Simulation summary

Q: What does HSE06 give for a neutral Ti antisite on the La site (site 2 of 3) in La3 O12 Ti4 (Amm2) (38-atom cell, from the pure elements) (remark: doubtful: it includes the strain energy of another functional's geometry)?
A: The formation enthalpy is 4.04 eV.

Q: What does PET-OMat-S (machine-learned potential) give for Al4 Cu1 Ni4 Pt1 (Amm2)?
A: The lowest zone-centre optic mode frequency (negative when imaginary) is 80.31 cm^-1.